DFT results

crystal & case & method & length of the breaking C-H bond in the transition state [Å] & rigid-slab imaginary frequency at the first-order saddle point, given as a positive number [1/cm] & net QTAIM charge on the adsorbate in the transition state [e] & ZPE(TS) − ZPE(reactant state) [eV] \\
\hline
reaction cyclo[C(CH3)CH2CH2CH2CH2]* → cyclo[C(CH3)CH2CH2CH2CH]* + H* on Si-terminated ZrSi2(021) (axes c < a < b) & - & rev-vdW-DF2 & 1.85 & 619 & -1.25 & -0.21 \\
dissociation of adsorbed CH$_{3}$C(CH$_{2}$)CH$_{3}$ into adsorbed CH$_{3}$C(CH$_{2}$)CH$_{2}$ and H on the N/Ti-terminated TiN(100) surface & - & rev-vdW-DF2 & 1.49 & 1214 & -0.17 & -0.14 \\
CH$_{3}$OH* → CH$_{2}$OH* + H* on ethylbenzene-precovered Ru(10-15) (1.8 molecules/nm²) & 1.69 nm² cell, PhEt: ethylbenzene & rev-vdW-DF2 & 1.46 & 923 & -0.19 & -0.17 \\
the reaction cyclo[CH2CH2CH2CH2CH2CH2]* → cyclo[CH2CH2CH2CH2CH2CH]* + H* on Al-terminated Al3Ti(110) & - & rev-vdW-DF2 & 1.74 & 1079 & -0.98 & -0.20 \\